Relaxed structures from a DFT study of In on Ga's site next to Ti on Ga's site in Ga2O3 (C2/m); on the Ga site with 6 O at 1.94 to 2.07 Å

They can include metastable forms, forms that only their symmetry keeps from distorting, and reference structures, such as a clean host or a free molecule. Many lattices were held, and may come from another functional. Learned potentials proposed many of the starting structures, and made any amorphous part.

A supercell with the defect (66 Ga, 1 In, 102 O and 1 Ti atoms, charge +1), relaxed in r2SCAN:
170
Lattice="-3.3507 -4.5598 -11.2842 -1.3888 -12.1593 5.641 -10.8679 6.0797 -5.6454" pbc="T T T"
Ga -13.506 1.513 -15.26
O -13.049 -4.559 -13.49
O -13.035 -1.511 -13.489
O -13.027 1.525 -13.485
Ga -10.246 -0.038 -12.977
Ga -10.175 -3.052 -12.949
O -9.192 -1.52 -12.665
O -9.184 -4.574 -12.647
Ga -13.4 -6.08 -12.338
Ga -13.385 -3.034 -12.333
Ga -13.403 0.006 -12.324
O -11.516 -6.079 -11.646
O -5.384 -4.572 -11.64
O -11.511 -3.044 -11.641
O -11.528 -0.009 -11.631
O -13.578 -7.599 -10.939
O -7.436 -6.094 -10.939
O -13.572 -4.562 -10.933
O -7.442 -3.067 -10.929
O -13.568 -1.518 -10.931
Ga -11.687 -10.645 -10.254
Ga -11.703 -7.587 -10.27
Ga -5.539 -6.085 -10.249
Ga -11.692 -4.551 -10.246
Ga -5.546 -3.055 -10.237
Ga -11.688 -1.518 -10.234
Ga -11.674 1.521 -10.239
O -9.797 -7.58 -9.937
O -3.638 -6.083 -9.906
O -9.784 -4.546 -9.904
O -9.784 -1.525 -9.909
O -9.744 1.525 -9.95
Ga -8.804 -9.103 -9.734
Ga -8.796 -6.062 -9.689
Ga -8.775 -3.032 -9.623
Ga -8.79 -0.012 -9.6
O -12.062 -12.174 -9.114
O -12.059 -9.1 -9.12
O -5.908 -7.597 -9.085
O -12.039 -6.078 -9.088
O -5.925 -4.575 -9.082
O -12.047 -3.039 -9.081
O -5.896 -1.547 -9.066
O -12.025 0.007 -9.078
O -12.023 3.036 -9.079
O -8.255 -12.311 -7.922
O -8.312 -8.937 -7.942
O -8.362 -6.071 -7.866
O -8.312 -3.027 -7.845
O -8.306 0.006 -7.838
Ga -5.445 -13.685 -7.306
Ga -5.384 -10.639 -7.305
Ga -11.68 -9.102 -7.341
Ga -5.402 -7.593 -7.323
Ga -11.609 -6.053 -7.314
Ga -5.446 -4.558 -7.313
Ga -11.572 -3.031 -7.31
Ga -5.442 -1.523 -7.293
Ga -11.565 0.001 -7.301
Ga -11.561 3.039 -7.304
O -10.72 -10.63 -7.078
O -4.433 -12.174 -7.016
O -4.419 -9.107 -7.013
O -10.59 -7.602 -7.027
O -4.438 -6.067 -7.011
O -10.573 -4.56 -7.024
O -4.451 -3.046 -7.003
O -10.571 -1.519 -7.012
O -10.566 1.519 -7.02
O -10.568 4.56 -7.022
Ga -8.665 -13.745 -6.687
In -8.69 -10.671 -6.709
Ti -8.681 -7.546 -6.746
Ga -8.684 -4.496 -6.659
Ga -2.554 -3.041 -6.675
Ga -8.666 -1.502 -6.682
Ga -8.666 1.525 -6.684
O -6.768 -13.699 -5.992
O -6.687 -10.616 -5.959
O -12.929 -9.098 -5.985
O -6.779 -7.578 -6.039
O -12.913 -6.08 -6
O -6.796 -4.573 -6.016
O -6.781 -1.527 -5.994
O -6.783 1.515 -6.002
O -8.824 -8.999 -5.254
O -8.844 -6.072 -5.297
O -2.697 -4.556 -5.284
O -8.84 -3.033 -5.278
O -2.715 -1.515 -5.281
O -8.833 -0.002 -5.284
O -8.835 3.036 -5.295
O -8.818 -12.263 -5.233
Ga -6.927 -12.19 -4.569
Ga -6.913 -9.122 -4.568
Ga -13.089 -7.595 -4.587
Ga -6.927 -6.063 -4.596
Ga -6.946 -3.029 -4.594
Ga -6.949 -0.001 -4.593
Ga -6.952 3.025 -4.611
O -5.029 -15.211 -4.263
O -5.028 -12.169 -4.258
O -5.02 -9.115 -4.265
O -11.174 -7.586 -4.29
O -5.029 -6.079 -4.282
O -11.164 -4.555 -4.287
O -5.043 -3.047 -4.273
O -11.171 -1.511 -4.269
O -5.047 -0.009 -4.274
O -11.161 1.522 -4.269
Ga -4.034 -13.691 -3.973
Ga -4.035 -10.645 -3.981
Ga -10.183 -9.097 -3.959
Ga -4.028 -7.595 -3.981
Ga -10.183 -6.071 -3.972
Ga -4.035 -4.559 -3.99
Ga -10.183 -3.032 -3.973
Ga -4.051 -1.524 -3.982
Ga -10.165 0.002 -3.979
Ga -10.158 3.037 -3.978
O -7.271 -7.585 -3.452
O -7.314 -10.645 -3.44
O -7.303 -4.558 -3.45
O -7.308 -1.522 -3.437
O -7.307 1.514 -3.436
O -3.562 -13.687 -2.198
O -3.562 -10.648 -2.207
O -9.691 -9.113 -2.202
O -3.557 -7.602 -2.211
O -9.689 -6.08 -2.211
O -3.557 -4.57 -2.219
O -9.688 -3.043 -2.208
O -3.562 -1.535 -2.214
O -3.573 1.478 -2.213
Ga -6.836 -10.639 -1.662
Ga -6.822 -7.595 -1.669
Ga -6.831 -4.561 -1.677
Ga -6.83 -1.529 -1.669
O -5.839 -12.159 -1.374
O -5.83 -9.12 -1.393
O -5.83 -6.075 -1.36
O -11.959 -4.563 -1.381
O -5.827 -3.048 -1.376
Ga -3.919 -9.126 -1.057
Ga -3.911 -6.087 -1.063
Ga -10.057 -4.56 -1.051
Ga -3.909 -3.051 -1.072
Ga -3.92 -0.024 -1.053
Ga -3.935 -12.161 -1.044
Ga -10.054 -7.594 -1.044
O -2.036 -9.122 -0.36
O -8.158 -7.594 -0.367
O -8.158 -4.566 -0.365
O -2.032 -3.044 -0.359
O -2.033 -6.078 -0.35
O -4.087 -7.6 0.336
O -10.22 -6.081 0.347
O -4.08 -4.559 0.328
O -4.095 -10.639 0.353
Ga -2.209 -10.636 1.044
Ga -2.209 -7.598 1.05
Ga -2.196 -4.561 1.044
O -6.44 -9.147 1.335
O -6.419 -6.091 1.42
Ga -5.431 -7.643 1.615
Ga -5.433 -10.655 1.655
O -2.562 -12.154 2.205
O -2.546 -9.121 2.199
O -2.577 -6.069 2.22
Ga -2.089 -12.161 3.978
